formula, space group, system, experimental value, functional, remark, result
Pt2Sn3, R-3c, "(10-11) surface, 11.1 Å film", -, SG4, -, work function Φ 4.27 eV
5H-AlCaSi, #187, "Ti replacing Ca (site 3 of 3), 1 of 15 replaced", -, LDA, doubtful: it includes the strain energy of another functional's geometry, substitution energy E_sub 1.18 eV
Al₄Ni₃Rh, #123, -, -, PBEsol, -, K_0 182 GPa
Al₃GeMn₃Si₂, #42, -, -, SCAN, doubtful: it includes the strain energy of another functional's geometry, formation energy -0.27 eV/atom
HfN₂Nb, #57, "(100)-oriented surface, t_film = 12.2 Å", -, MACE-MPA-0 (machine-learned potential), -, E_surf 2.08 J/m2
Cl₄K₂RbTl, #10, "Se replacing Cl (next to 3 K, 1 Rb and 2 Tl), 1 of 16 replaced", -, r2SCAN+rVV10, -, theoretical width of the largest electronic gap close to E_F 3.118 eV; theoretical electronic gap between occupied and empty levels 0.483 eV
hexagonal zinc indium sulfide, #164, "Hg replacing In (6-fold site), 1 of 12 replaced", undoped ZnIn2S4 (phase not stated): band gap = 2.29 eV, r2SCAN+D3(BJ), "doubtful: the moment doesn't fit the electron count, so bands are partly filled on this k-mesh", theoretical width of the largest electronic gap close to E_F 0.345 eV; theoretical electronic gap between occupied and empty levels 0.000 eV
BaH2TeO2F4, Pmn21, "Bi substituting for Te, 1 in 4", -, SCAN+rVV10, -, total magnetization of the cell 1.002 μB; maximum local spin moment 0.254 μB